WF3 adsorbed on W(110); rev-vdW-DF2; zero-point energy change on adsorption: 0.04 eV; net Bader charge on the adsorbate: -0.79 e; work function change on adsorption (one adsorbate per 1.14 nm²): 0.65 eV; highest harmonic wavenumber of the adsorbate: 599 cm-1
SiHI₃ surface species on C54-TiSi₂(131) with Si and Ti in the outermost layer (axis lengths a < b < c); rev-vdW-DF2 (remark: an adsorbate has partly split; some starts fell apart, so it may be short-lived); zero-point energy change on adsorption: -0.03 eV; net Bader charge on the adsorbate: -0.97 e; work function change on adsorption (one adsorbate per 1.11 nm²): 0.17 eV; highest harmonic wavenumber of the adsorbate: 2086 cm-1
RuF₃/Ru(0001) adsorption system; rev-vdW-DF2 (remark: some starts fell apart, so it may be short-lived); zero-point energy change on adsorption: 0.05 eV; net Bader charge on the adsorbate: -0.82 e; work function change on adsorption (one adsorbate per 1.02 nm²): 0.88 eV; highest harmonic wavenumber of the adsorbate: 607 cm-1
CH₃CH(CH₃)NC(CH₃)NC(CH₃)CH₃/Cu(111) adsorption system; rev-vdW-DF2; zero-point energy change on adsorption: 0.01 eV; net Bader charge on the adsorbate: -0.60 e; work function change on adsorption (one adsorbate per 1.41 nm²): -0.96 eV; highest harmonic wavenumber of the adsorbate: 3101 cm-1
SiO* on Si-terminated PtSi(011) (setting with b < a < c); rev-vdW-DF2; zero-point energy change on adsorption: 0.05 eV; net Bader charge on the adsorbate: -0.41 e; work function change on adsorption (one adsorbate per 1.58 nm²): 0.01 eV; highest harmonic wavenumber of the adsorbate: 658 cm-1
Al(CH3CH(CH2)CH3)2(CH3) adsorbed on Al-terminated Al3Ti(110); rev-vdW-DF2 (remark: some starts fell apart, so it may be short-lived); zero-point energy change on adsorption: 0.02 eV; net Bader charge on the adsorbate: -0.61 e; work function change on adsorption (one adsorbate per 1.87 nm²): -0.13 eV; highest harmonic wavenumber of the adsorbate: 3023 cm-1
AlCl₃ on the mixed aluminum/rhodium-terminated RhAl (110) surface; rev-vdW-DF2; zero-point energy change on adsorption: 0.01 eV; net Bader charge on the adsorbate: -0.14 e; work function change on adsorption (one adsorbate per 1.01 nm²): 0.69 eV; highest harmonic wavenumber of the adsorbate: 514 cm-1
SiI₃N(C(CH₃)(NCH(CH₃)₂))(CH(CH₃)₂) adsorbed on the (100) surface of CoSi terminated by both Co and Si; rev-vdW-DF2 (remark: an adsorbate has partly split; a lower, chelated state may have been missed); zero-point energy change on adsorption: -0.05 eV; net Bader charge on the adsorbate: -0.43 e; work function change on adsorption (one adsorbate per 1.56 nm²): -0.41 eV; highest harmonic wavenumber of the adsorbate: 3057 cm-1
CH3NH2 adsorbed on Si-terminated tetragonal MoSi2(112); rev-vdW-DF2; zero-point energy change on adsorption: 0.09 eV; net Bader charge on the adsorbate: 0.01 e; work function change on adsorption (one adsorbate per 1.24 nm²): -1.07 eV; highest harmonic wavenumber of the adsorbate: 3370 cm-1
CH3N(CH3)CH2CHNCH3 adsorbed on Ni/Si-terminated NiSi(111); rev-vdW-DF2; zero-point energy change on adsorption: 0.09 eV; net Bader charge on the adsorbate: -1.28 e; work function change on adsorption (one adsorbate per 1.16 nm²): -1.30 eV; highest harmonic wavenumber of the adsorbate: 3049 cm-1
CO2 adsorbed on Al-terminated γ-TiAl(110); rev-vdW-DF2; zero-point energy change on adsorption: -0.02 eV; net Bader charge on the adsorbate: -2.17 e; work function change on adsorption (one adsorbate per 1.37 nm²): 0.17 eV; highest harmonic wavenumber of the adsorbate: 1114 cm-1
CH3C(O)NCH2 adsorbed on Ni(111); rev-vdW-DF2; zero-point energy change on adsorption: 0.04 eV; net Bader charge on the adsorbate: -0.61 e; work function change on adsorption (one adsorbate per 0.85 nm²): -1.08 eV; highest harmonic wavenumber of the adsorbate: 3070 cm-1
CH₃NH₂ on the mixed aluminum/scandium-terminated Al₃Sc (111) surface; rev-vdW-DF2; zero-point energy change on adsorption: 0.07 eV; net Bader charge on the adsorbate: -0.02 e; work function change on adsorption (one adsorbate per 1.16 nm²): -0.68 eV; highest harmonic wavenumber of the adsorbate: 3397 cm-1
SiCl₃CH₃ adsorbate on the Si termination of HfSi(210) (axis convention b < c < a); rev-vdW-DF2; zero-point energy change on adsorption: 0.01 eV; net Bader charge on the adsorbate: -0.10 e; work function change on adsorption (one adsorbate per 1.07 nm²): -0.56 eV; highest harmonic wavenumber of the adsorbate: 3036 cm-1
ScCp3 adsorbed on Sc/Si-terminated ScSi(010) (axes c < a < b); rev-vdW-DF2; zero-point energy change on adsorption: -0.06 eV; net Bader charge on the adsorbate: -0.71 e; work function change on adsorption (one adsorbate per 1.6 nm²): -0.01 eV; highest harmonic wavenumber of the adsorbate: 3152 cm-1
CH₂CHOH/Ir(111) adsorption system; rev-vdW-DF2; zero-point energy change on adsorption: 0.05 eV; net Bader charge on the adsorbate: -0.12 e; work function change on adsorption (one adsorbate per 1.03 nm²): -0.67 eV; highest harmonic wavenumber of the adsorbate: 3437 cm-1
AlFI₂ adspecies on the Al termination of Al₃Ta(110); rev-vdW-DF2; zero-point energy change on adsorption: 0.01 eV; net Bader charge on the adsorbate: -0.97 e; work function change on adsorption (one adsorbate per 1.4 nm²): 0.31 eV; highest harmonic wavenumber of the adsorbate: 463 cm-1
SiHI₃ adsorbed on Si-terminated MnP-type RhSi(011) (axes b < a < c); rev-vdW-DF2 (remark: some starts fell apart, so it may be short-lived); zero-point energy change on adsorption: 0 eV; net Bader charge on the adsorbate: 0.10 e; work function change on adsorption (one adsorbate per 1.58 nm²): -0.49 eV; highest harmonic wavenumber of the adsorbate: 2147 cm-1
MoI₃/Mo(110) adsorption system; rev-vdW-DF2 (remark: a bond is so stretched that an adsorbate may be little more than its pieces; some starts fell apart, so it may be short-lived); zero-point energy change on adsorption: 0.02 eV; net Bader charge on the adsorbate: -1.03 e; work function change on adsorption (one adsorbate per 1.12 nm²): -0.76 eV; highest harmonic wavenumber of the adsorbate: 201 cm-1
WOF₄ on tetragonal WSi₂(112) with Si termination; rev-vdW-DF2; zero-point energy change on adsorption: 0.01 eV; net Bader charge on the adsorbate: -0.23 e; work function change on adsorption (one adsorbate per 1.24 nm²): 0.76 eV; highest harmonic wavenumber of the adsorbate: 998 cm-1
CH₄ on the mixed aluminum/nickel-terminated NiAl (110) surface; rev-vdW-DF2; zero-point energy change on adsorption: 0.02 eV; net Bader charge on the adsorbate: -0.02 e; work function change on adsorption (one adsorbate per 0.94 nm²): -0.05 eV; highest harmonic wavenumber of the adsorbate: 3055 cm-1
HI* on Si-terminated IrSi(011) (setting with b < a < c); rev-vdW-DF2 (remark: some starts fell apart, so it may be short-lived); zero-point energy change on adsorption: 0.03 eV; net Bader charge on the adsorbate: 0.08 e; work function change on adsorption (one adsorbate per 1.57 nm²): -0.24 eV; highest harmonic wavenumber of the adsorbate: 1961 cm-1
Al(N(CH3)2)3 adsorbed on Al-terminated θ-CuAl2(001); rev-vdW-DF2; zero-point energy change on adsorption: 0.05 eV; work function change on adsorption (one adsorbate per 1.83 nm²): -0.52 eV; highest harmonic wavenumber of the adsorbate: 3026 cm-1
CH₂CCH₂ adsorbed on δ-Ni₂Si(100) (b < a < c setting) with Ni termination; rev-vdW-DF2; zero-point energy change on adsorption: 0.06 eV; net Bader charge on the adsorbate: -0.29 e; work function change on adsorption (one adsorbate per 1.05 nm²): -0.40 eV; highest harmonic wavenumber of the adsorbate: 3071 cm-1
SiH3Br adsorbed on Si-terminated Mo3Si(110); rev-vdW-DF2 (remark: some starts fell apart, so it may be short-lived); zero-point energy change on adsorption: 0.01 eV; net Bader charge on the adsorbate: -0.44 e; work function change on adsorption (one adsorbate per 1.35 nm²): 0.18 eV; highest harmonic wavenumber of the adsorbate: 2136 cm-1
CH₃I adspecies on the Al termination of RuAl(100); rev-vdW-DF2; zero-point energy change on adsorption: 0 eV; net Bader charge on the adsorbate: -0.15 e; work function change on adsorption (one adsorbate per 1.07 nm²): -0.34 eV; highest harmonic wavenumber of the adsorbate: 3099 cm-1
CpH adsorbed on Mo/N-terminated β-Mo2N(001); rev-vdW-DF2; zero-point energy change on adsorption: -0.02 eV; net Bader charge on the adsorbate: -0.93 e; work function change on adsorption (one adsorbate per 1.08 nm²): -0.28 eV; highest harmonic wavenumber of the adsorbate: 3056 cm-1
O₂ adspecies on the Si termination of NiSi₂(111); rev-vdW-DF2 (remark: some starts fell apart, so it may be short-lived); zero-point energy change on adsorption: 0.02 eV; net Bader charge on the adsorbate: -1.62 e; work function change on adsorption (one adsorbate per 1.15 nm²): 0.68 eV; highest harmonic wavenumber of the adsorbate: 750 cm-1
Al(N(CH₃)₂)Cl₂(ads) on IrAl(110) terminated by a mixed Al/Ir layer; rev-vdW-DF2; zero-point energy change on adsorption: 0.03 eV; net Bader charge on the adsorbate: -0.09 e; work function change on adsorption (one adsorbate per 1.02 nm²): -0.01 eV; highest harmonic wavenumber of the adsorbate: 3020 cm-1
BH₂Cl/Rh(211) adsorption system; rev-vdW-DF2; zero-point energy change on adsorption: -0.03 eV; net Bader charge on the adsorbate: -0.15 e; work function change on adsorption (one adsorbate per 1.07 nm²): -0.10 eV; highest harmonic wavenumber of the adsorbate: 1686 cm-1
BH₂Cl/Co(0001) adsorption system; rev-vdW-DF2; zero-point energy change on adsorption: 0.01 eV; net Bader charge on the adsorbate: -0.44 e; work function change on adsorption (one adsorbate per 0.85 nm²): -0.20 eV; highest harmonic wavenumber of the adsorbate: 1915 cm-1
CO₂ on N-terminated ε-TaN(101̄1); rev-vdW-DF2; zero-point energy change on adsorption: -0.02 eV; net Bader charge on the adsorbate: -1.65 e; work function change on adsorption (one adsorbate per 1.12 nm²): 0.44 eV; highest harmonic wavenumber of the adsorbate: 1209 cm-1